Calculations on a free-standing (001) film of 6 cation layers cut from polar orthorhombic (Pca21) Hf0.5Zr0.5O2 (polar axis c, Hf and Zr in alternate planes, with 4 H2O taken up on each face and 1 × (H⁺ taken off on the positive face and H⁺ added on the negative face) per 26 Å² cell) with r2SCAN on r2SCAN+rVV10 geometries (remark: not checked against measurements) yield a surface energy (mean of both faces, relative to the crystal and free H2O at 0 K) of -1.0 J/m2, an energy relative to the bulk monoclinic (P21/c) phase and free H2O at 0 K of -215.6 meV per cation and an energy of the crystal that it was cut from relative to the bulk monoclinic (P21/c) phase of 55.3 meV per cation.